Simulation summary

Crystal  Method  Remark  Result
cubic LaPd3(100) deposited on cubic CaO(100)  r2SCAN+rVV10 with HSE06 band edges  this method failed a lab check: a barrier's change between two metals on one substrate  electron Schottky barrier 2.78 eV; hole Schottky barrier 2.54 eV
cubic AlP(111)B/cubic AlAs(111)A junction, coincidence cell 3  r2SCAN+rVV10 with HSE06 band edges  not checked against measurements  VBO (AlP − AlAs) -0.70 eV; CBO (AlP − AlAs) -0.41 eV